DFT results

hexagonal AlHf4AsN2 in P-6m2, No. 187 by DFT (PBEsol) => ΔEf -1.3 eV per atom
tetragonal GaCu2SbSe4 in I-42m, No. 121 by DFT (r2SCAN) => ΔEf -0.3 eV per atom
hexagonal InMg2 in P-62m, No. 189 by hybrid DFT (HSE06) (remark: doubtful: it includes the strain energy of another functional's geometry) => ΔEf -0.1 eV per atom
orthorhombic Ga2CuAsSeS in C2221, No. 20 by PET-MAD-S 1.6 (machine-learned potential) => ΔEf -0.6 eV per atom
monoclinic SnSi4O9 in C2, No. 5 by r2SCAN+rVV10 => ΔEf -2.7 eV per atom
cubic TaSc6SbO2 in Fm-3m, No. 225 by hybrid DFT (HSE06) => ΔEf -1.3 eV per atom
cubic Ga2In in Fd-3m, No. 227 by DFT (PBEsol) => ΔEf 0.0 eV per atom
MgNi3B in Pm-3m by MACE-MPA-0 (machine-learned potential) => ΔEf -0.3 eV per atom
trigonal AlPSiS in P3m1, No. 156 by rev-vdW-DF2 => ΔEf -0.6 eV per atom
tetragonal PbMg2SiSb4 in I-4, No. 82 by rVV10 (remark: doubtful: it includes the strain energy of another functional's geometry) => ΔEf 0.0 eV per atom
monoclinic NbScSe4 in P2/c, No. 13 by DFT (r2SCAN) => ΔEf -1.2 eV per atom
trigonal GaBP2 in P3m1, No. 156 by PET-OMAD-S+D3(BJ) (machine-learned potential) => ΔEf -0.2 eV per atom